Calculated properties

Si dangling bond (backed by two Si and one O) near the interface of SiO2 on Si(001) under 1.5% biaxial compression, 0.7 Å into the Si from interface 2, total charge 0, reaction: Si• + H2 → Si-H + H; r2SCAN (remark: one path at one site in one model; the released atom ends up bonded, not free; only H's modes are counted; the same calculation in HSE06 missed its lab check); zero-point correction to the forward barrier (with hydrogen) -0.130 eV; zero-point correction to the forward barrier (with deuterium) -0.092 eV; zero-point correction to the reverse barrier (with hydrogen) -0.136 eV; zero-point correction to the reverse barrier (with deuterium) -0.096 eV; zero-point correction to the reaction energy (with hydrogen) 0.006 eV; zero-point correction to the reaction energy (with deuterium) 0.004 eV
a regular Si-O bond near the interface of HfO2/SiO2 on Si(110), 1.0 Å into the amorphous SiO2 from interface 1, the upper (110) face of Si against SiO2, total charge 0, reaction: among the atoms of Si-O + H2O, a step that breaks O-H and forms O-H, O-Hf and Si-O; r2SCAN (remark: one path at one site in one model; a more direct path may be much lower; may include a change elsewhere in the stack; only H's modes are counted; not checked against measurements); zero-point correction to the forward barrier (with hydrogen) -0.116 eV; zero-point correction to the forward barrier (with deuterium) -0.082 eV; zero-point correction to the reverse barrier (with hydrogen) -0.130 eV; zero-point correction to the reverse barrier (with deuterium) -0.092 eV; zero-point correction to the reaction energy (with hydrogen) 0.014 eV; zero-point correction to the reaction energy (with deuterium) 0.010 eV
a Si dangling bond (backed by three O) near the interface of SiO2 on Si0.75Ge0.25(110) strained to Si, 4.3 Å into the amorphous SiO2 from interface 2, total charge 0, reaction: Si-F + H2O → Si-OH + HF; r2SCAN (remark: one path at one site in one model; only H's modes are counted, with one too many at the saddle; not checked against measurements); zero-point correction to the forward barrier (with hydrogen) -0.117 eV; zero-point correction to the forward barrier (with deuterium) -0.083 eV; zero-point correction to the reverse barrier (with hydrogen) -0.088 eV; zero-point correction to the reverse barrier (with deuterium) -0.062 eV; zero-point correction to the reaction energy (with hydrogen) -0.029 eV; zero-point correction to the reaction energy (with deuterium) -0.020 eV